[DFT (r2SCAN)] CaLaAl (P63/mmc, hexagonal): 450 nm reflectance = 55 %, 550 nm reflectance = 57 %, 633 nm reflectance = 56 %, 650 nm reflectance = 56 %
[r2SCAN+rVV10] CsHg2PuCl8 (P-1, triclinic): saturation magnetic polarisation Js = 0.16 T
[DFT (r2SCAN)] Ac2SiO4(CO3) (P-1, triclinic): E_f = -3.11 eV per atom
[DFT (r2SCAN)] Fr2Np2O7 (C2/m): closest Np–O contact distance = 1.83 Å, closest Fr–O contact distance = 3.01 Å
[hybrid DFT (HSE06)] Na2S2O7 (P-1): calculated direct gap Eg^dir = 7.50 eV, calculated fundamental gap including spin–orbit effects = 7.39 eV
[r2SCAN+rVV10] LaCuI (P-3m1): Drude plasma energy ħΩ_p = 2.08 eV, rms electron group velocity at EF = 3.13 ×10⁵ m/s, ρ0λ product = 38.9 ×10⁻¹⁶ Ω m², plasma frequency along the direction where it is lowest = 0.30 eV, max. plasma freq. = 2.54 eV, figure of merit ρλ along the optimal transport axis = 26.2 ×10⁻¹⁶ Ω m²
[r2SCAN+rVV10] BaPd3Bi (Imma, orthorhombic): average QTAIM atomic volume of Ba = 27.5 Å^3, average QTAIM atomic volume of Pd = 22.5 Å^3, average QTAIM atomic volume of Bi = 27.6 Å^3
[DFT (r2SCAN)] Sc2Ni5GaB2 (P4/mbm, tetragonal): wavelength of the reflectance dip = 480 nm, dip reflectivity R_dip = 40 %
[DFT (r2SCAN)] ScNi4B (P6/mmm, hexagonal): real relative permittivity (n² − k²) at 633 nm = -8.5, imaginary permittivity ε″ at 633 nm = 25
[DFT (r2SCAN)] Ni6PtSb (P-6m2, hexagonal): magnetic moment = 0.40 μ_B/atom
[r2SCAN+U] TlIn2UI6 (R3, rhombohedral): electron density-of-states effective mass = 1.8 m_e, effective density of states for electrons at T = 300 K = 6.2e+19 per cm³, E(next same-spin CB) − E(lowest CB) = 0.11 eV, ΔE from CBM to opposite-spin CBM = 0.38 eV, hole mass = 7.0 m_e, hole density-of-states effective mass = 4.6 m_e
[r2SCAN+rVV10] Ca11MgSb9 (Iba2, orthorhombic): E_f = -1.17 eV per atom
[hybrid DFT (HSE06)] K2LiPuBr6 (P21/c, monoclinic): calculated band gap = 3.44 eV
[r2SCAN + SOC] MnTaTe4 (P-3m1, trigonal): magnetocrystalline anisotropy K = -0.40 MJ/m³, magnetic anisotropy ΔE = -0.41 meV per magnetic atom, spin magnetisation = 0.24 T
[DFT (r2SCAN)] sodium aluminum molybdate (NaAlMo2O8) (P-3m1, trigonal): valence-band hole effective mass within the ab plane = 1.9 m_e
[r2SCAN+rVV10] C32H24Cl2Cu2N4O6 (P-1, triclinic): saturation magnetic polarisation Js = 0.033 T